Simulation summary

* Sr2AuScO4 (space group Imma, orthorhombic): DD-RSH-CAM with spin-orbit coupling computed excess of the least direct gap over the band gap by DD-RSH-CAM 0.08 eV
* Ag3Cu3Cd3Sb4S12 (space group R3, rhombohedral), temperature: 300: Boltzmann equation in r2SCAN mean lattice thermal conductivity in r2SCAN at 300 K 0.98 W/(m K), lattice thermal conductivity in its worst direction at 300 K by the Boltzmann equation in r2SCAN 0.97 W/(m K), ratio of the best direction's lattice thermal conductivity to the worst's at 300 K by the Boltzmann equation in r2SCAN 1.03, mean width of the phonons, as a share of their frequency, at 300 K by the Boltzmann equation in r2SCAN 3.31 %, share of the lattice thermal conductivity that is tunnelling between modes at 300 K by the Boltzmann equation in r2SCAN 17.77 %
* MgTaN2 (space group I41/amd, tetragonal): DFT-r2SCAN width of the clear window above the lowest plasmon 0.16 eV, width of the hyperbolic range of photon energy 1.25 eV, chroma C* 42, lightness L* 74, redness a* 16, yellowness b* 38
* TiRuSi2Se6 (space group R3, rhombohedral): r2SCAN+rVV10 net moment 0.00 μB/atom
* LuZn3Hf3F21 (space group P4212): PBE0 net moment 0.00 μB/atom
* Zr7I6Br8 (space group R3, rhombohedral), temperature: 900, bands: hse06, doping: 19: Boltzmann transport at a constant relaxation time (r2SCAN's bands fitted to HSE06's, with spin-orbit coupling) Seebeck coefficient with 10¹⁹ electrons per cm³ at 900 K from the bands alone -511 μV/K, conductivity mass with 10¹⁹ electrons per cm³ at 900 K 0.93 mₑ, complexity factor with 10¹⁹ electrons per cm³ at 900 K 2.8, peak power factor with electrons at 900 K for 10 fs 46.3 μW/(cm K²), peak power factor with electrons at 900 K for 10 fs along the best axis 48.1 μW/(cm K²), ratio of the best axis's peak power factor with electrons at 900 K to the worst axis's at that doping 1.1
* ordered InSe0.5S0.5 (space group Cc, monoclinic): r2SCAN+rVV10 volume 25.5 Å³/atom
* Cu24OTe16 (space group Pmm2, orthorhombic): DFT-r2SCAN energy of formation -0.03 eV/atom
* ZrNbN2 (space group R-3m, rhombohedral): DFT-r2SCAN bulk modulus 291 GPa
* MnGeO4 (space group P21/c), (011) surface: DFT-r2SCAN surface energy 1.16 J/m2
* SnSb2Te4 (space group R-3m, rhombohedral), temperature: 600, bands: hse06, carriers: holes, doping: 19: perturbation theory (r2SCAN) electronic permittivity, as AMSET was given it 41.1
* AgPa3N4Se2 (space group R3m, rhombohedral): DFT-r2SCAN volume 18.1 Å³/atom